Simulation summary

Compound	Symmetry	Case	Method	Remark	Result
orthorhombic Cs2Pt3S2Se2	Fmm2, orthorhombic	-	r2SCAN meta-GGA	-	theoretical smallest direct gap 1.758 eV
hexagonal Cl3CsTi	P63/mmc, hexagonal	(0001) biaxial strain, ε = -1.5%	RPBE	doubtful	largest spin moment on one atom 0.830 μB
tetragonal GeSi2Sn	P-4m2, tetragonal	(110) biaxial strain, ε = +0.5%	DFT (PBEsol)	doubtful: the gap is so narrow that the bands may be crossed or inverted	theoretical smallest direct gap 0.150 eV
hexagonal Fe3GaTi2	P63/mmc, hexagonal	-	PW91	doubtful	density of states within about 0.4 eV of the Fermi level 0.692 states/eV per atom; spin polarisation near the Fermi level 5.13 %; largest spin moment on one atom 1.650 μB
trigonal CsMo2O8Sc	P-3m1, trigonal	uniaxial strain ∥ [1-100]: -1%	r2SCAN meta-GGA	-	theoretical band gap 4.13 eV
tetragonal AgBr6Cs2Sb	P4/mmm, tetragonal	-	DFT (PBEsol)	-	energy of formation -1.18 eV/atom
trigonal MgO6Sn3Zn2	P3m1, trigonal	-	vdW-DF-cx	-	energy of formation -1.47 eV/atom
trigonal CSn	P3m1, trigonal	-	DFT-LDA	-	theoretical smallest direct gap 0.863 eV
monoclinic As2W	C2/m, monoclinic	-	AM05	-	density of states within about 0.2 eV of the Fermi level 0.372 states/eV per atom
hexagonal Br2MnN2V	P-6m2, hexagonal	-	DFT (PBEsol)	-	density of states within about 0.2 eV of the Fermi level 0.454 states/eV per atom; spin polarisation near the Fermi level 39.39 %; largest spin moment on one atom 4.324 μB
hexagonal Cl2INa3	P-6m2, hexagonal	-	DFT (PBE)	doubtful: it includes the strain energy of another functional's geometry	energy of formation -1.59 eV/atom
GeSSe	P21/m	-	PET-OMat-S (machine-learned potential)	doubtful: it includes the strain energy of another functional's geometry	energy of formation -0.13 eV/atom